r²SCAN gives orthorhombic Ti2Ir5Pt in #55 an interband ε2 (3 eV) of 41 and an interband ε2 (5 eV) of 8.0.
r2SCAN+rVV10 gives monoclinic C22H27Cl2NSn in #5 a calculated least direct gap of 4.48 eV and a calculated band gap with spin-orbit coupling of 4.44 eV.
r²SCAN predicts that monoclinic CaRuF5 in #14 has a hole mass (along c) of 2.9 m_e.
r²SCAN gives CaSc2Mg in P4mm an electrons per atom (filled shells, Sc 3d) of 1.9 and a band centre from the Fermi level (filled shells, Sc 3d) of -0.86 eV.
r²SCAN gives tetragonal FePt6Ag in #123 a magnetisation of 0.47 T and a spin polarisation at Fermi level of 3 %.
r²SCAN predicts that monoclinic KMg2AlF8 in #12 has an energy of formation of -3.65 eV per atom.
r2SCAN+rVV10 predicts that tetragonal BaSn2Sb2 in #139 has a resistivity times mean free path along worst axis of 107 ×10⁻¹⁶ Ω m².
r2SCAN+rVV10 gives orthorhombic Ba3Ge2Bi2 in #71 a unscreened plasma energy of free electrons of 2.53 eV, a least unscreened plasma energy over polarisations of 1.54 eV, a lowest plasmon of 10.32 eV, a sunlight absorbed by an opaque piece of 59 %, a daylight through a 10 nm film of 44 % and a width of hyperbolic range of 0.16 eV.
r2SCAN + SOC gives ZrFe2Zn20 in Fd-3m a spin magnetisation of 0.09 T.
HSE gives triclinic ZnGeF4 in #2 a calculated band gap of 5.28 eV.
r²SCAN predicts that hexagonal Hf3Ru3GeSi2 in #189 has a field gradient Vzz (Si) of 0.03 ×10²¹ V/m².
r²SCAN predicts that hexagonal CrNi7 in #187 has a resistivity times mean free path along worst axis of 8.92 ×10⁻¹⁶ Ω m² and a spin polarisation of current of -2 %.
r²SCAN gives tetragonal Rh3Zn2 in #123 a plasma frequency of 4.93 eV, a rms Fermi velocity of 4.69 ×10⁵ m/s, a resistivity times mean free path of 10.3 ×10⁻¹⁶ Ω m², a lowest plasma frequency of 2.92 eV, a highest plasma frequency of 5.67 eV and a resistivity times mean free path along best axis of 7.71 ×10⁻¹⁶ Ω m².
r²SCAN gives orthorhombic Sr2Au3Ge5 in #72 a states at the Fermi level per eV per atom of its element (Sr 4d) of 0.21, a states at the Fermi level per eV per atom of its element (Au 5d) of 0.10, a states at the Fermi level per eV per atom of its element (Ge 4s) of 0.052 and a states at the Fermi level per eV per atom of its element (Ge 4p) of 0.34.
r²SCAN predicts that orthorhombic LaPd2Zn10 in #69 has a volume of 16.1 Å³ per atom.
When GaSe (phase not stated) is measured, the electron mass is 0.17 m_e (in the basal plane, direct-gap conduction band minimum) and the electron mass is 0.3 m_e (along c, direct-gap conduction band minimum). r2SCAN+rVV10 gives gamma-GaSe in R3m an electron mass (in the ab plane) of 0.24 m_e and an electron mass (along c) of 0.28 m_e.